## LaMoO3 [Pnma]
r2SCAN+U results
formation energy: -2.96 eV/atom